Computed values

compound, symmetry, theory, bulk modulus [GPa]
In3 Sc2, P4/m, DFT-PBEsol, 71
marcasite-type nickel diselenide, -, DFT-r2SCAN, 78